near-interfacial V_O in an amorphous SiO₂/InGaZnO₄ bilayer, both layers amorphous, 4.3 Å into the amorphous SiO2 from interface 2, at a site bonded to 2 Si / HISS (remark: one site in one model; shallow levels aren't counted; includes a wider rearrangement of the stack) / only stable charge state within the gap of amorphous InGaZnO₄ 2 e
near-interfacial V_O in an amorphous Al₂O₃/InGaZnO₄ bilayer, both layers amorphous, 5.1 Å into the amorphous Al2O3 from interface 2 / DFT-r2SCAN (remark: one site in one model; shallow levels aren't counted; includes a wider rearrangement of the stack; a lower structure may be missing) / only stable charge state within the gap of amorphous InGaZnO₄ 2 e